{"compound": "SnEuP", "space_group": "#129", "method": "r²SCAN+rVV10", "interband ε2 (3 eV)": 9.1, "interband ε2 (5 eV)": 11}
{"compound": "IrTiLa", "space_group": "#129", "method": "r2SCAN", "interband ε2 (3 eV)": 17, "interband ε2 (5 eV)": 9.8}
{"compound": "Sc2BiO", "space_group": "P4/nmm", "method": "r2SCAN", "interband ε2 (0.5 eV)": 17, "interband ε2 (0.75 eV)": 15, "interband ε2 (1 eV)": 14, "interband ε2 (1.25 eV)": 12, "interband ε2 (1.5 eV)": 12, "interband ε2 (2 eV)": 9.6}
{"compound": "Pt3ZnO8", "space_group": "#166", "method": "r²SCAN+rVV10", "interband ε2 (0.5 eV)": 9.8, "interband ε2 (0.75 eV)": 6.7, "interband ε2 (1 eV)": 4.7, "interband ε2 (1.25 eV)": 4.8, "interband ε2 (1.5 eV)": 3.6, "interband ε2 (2 eV)": 2.3}
{"compound": "PtPdNiHf", "space_group": "#47", "method": "r2SCAN", "interband ε2 (3 eV)": 26, "interband ε2 (5 eV)": 8.7}
{"compound": "La3Te2S2", "space_group": "#12", "method": "r²SCAN+rVV10", "interband ε2 (0.5 eV)": 10, "interband ε2 (0.75 eV)": 3.6, "interband ε2 (1 eV)": 2.6, "interband ε2 (1.25 eV)": 1.5, "interband ε2 (1.5 eV)": 1.6, "interband ε2 (2 eV)": 1.9}
{"compound": "Ti3RhGe2", "space_group": "Immm", "method": "r2SCAN", "interband ε2 (3 eV)": 12, "interband ε2 (5 eV)": 12}
{"compound": "Al3PtNi2", "space_group": "#164", "method": "r2SCAN", "interband ε2 (3 eV)": 12, "interband ε2 (5 eV)": 8.2}
{"compound": "Zr3Pt2", "space_group": "P4/mbm", "method": "r2SCAN", "interband ε2 (0.5 eV)": 86, "interband ε2 (0.75 eV)": 61, "interband ε2 (1 eV)": 51, "interband ε2 (1.25 eV)": 42, "interband ε2 (1.5 eV)": 34, "interband ε2 (2 eV)": 22}
{"compound": "PtRhLaGe2", "space_group": "#129", "method": "r2SCAN", "interband ε2 (3 eV)": 9.7, "interband ε2 (5 eV)": 8.0}
{"compound": "Zn5Pt2Ba", "space_group": "#71", "method": "r2SCAN", "interband ε2 (0.5 eV)": 54, "interband ε2 (0.75 eV)": 36, "interband ε2 (1 eV)": 30, "interband ε2 (1.25 eV)": 27, "interband ε2 (1.5 eV)": 23, "interband ε2 (2 eV)": 14}
{"compound": "Ca2Cu2Al", "space_group": "Immm", "method": "r2SCAN", "interband ε2 (3 eV)": 4.0, "interband ε2 (5 eV)": 4.6}